Computed values

ωB97M-V/SMD//B3LYP-D4 predicts that the Si(NH$_2$)$_3$-NH$_2$ + HCl reaction in water (Si–N bond breaking, silicon nitride cluster model) (3 further explicit waters, etchant at 1 mol/L, its parts already together, direct path with no adduct) (remark: this method missed its lab check) has a G(reactant complex) − G(separated reactants) at 25 °C of -38.2 kJ/mol, an activation free energy with respect to the isolated reactants at 25 °C (Si–Cl formation with Si–N scission) of 11.3 kJ/mol and a product-complex free energy at 25 °C, referenced to the free reactants of -57.2 kJ/mol.